4H-SiC (space group P63mc, No. 186), Rh_i, in its lowest form at each charge / HSE (remark: not checked against measurements) / lowest principal value of the elastic dipole tensor for q = -1, E_F = E_VBM (positive = expansive) 22.7 eV / middle eigenvalue of the elastic dipole tensor, charge state -1, E_F at the valence band maximum (positive for lattice expansion) 22.7 eV / largest principal elastic dipole component, q = -1, Fermi level referenced to and set at the VBM (positive sign for lattice dilation) 27.4 eV
InGaZnO4 (amorphous, quench rate = 270 K/ps), Ga atom (bonded to 4 O; 3.15 Å from the defect) at interstitial H (charge -1; as H on metal; nearest metals Zn at 1.6 Å, Zn at 2.0 Å, In at 2.7 Å, Ga at 2.8 Å and Zn at 3.1 Å) / r²SCAN (remark: not checked against measurements; a learned potential made the glass; usually not the lowest form at this charge; includes a lasting rearrangement of the glass; without the cell's charged background, about 0.2 eV higher per unit of positive charge; with the core hole its sign may differ) / Ga 1s BE shift (initial state only) vs. mean Ga BE of the defect-free film -0.25 eV / Ga 1s binding energy shift in the initial-state approximation, relative to the same atom without the defect -0.02 eV
aluminum–yttrium co-doped tetragonal Hf0.5Zr0.5O2 (P42/nmc), on 3.12% and 3.12% of cation sites respectively, with 1.56% of O sites vacant as compensation, stress-free, one quasi-random Hf15Zr15AlYO63 cell / r2SCAN+rVV10 / volume per cation 33.33 Å3
bare Ir(111), C atom (bonded to 3 C, and to Ir of the surface) of intact adsorbed (1,3-cyclohexadiene)(methylcyclopentadienyl)iridium, coverage 0.98 per nm² / PBEsol ΔSCF on r2SCAN+rVV10 geometries (remark: its lab check passed, but had no case like this; partly dissociated, with a bond stretched by over 18%) / C 1s core-level binding energy relative to E_F (calibrated against one experimental peak) 284.67 eV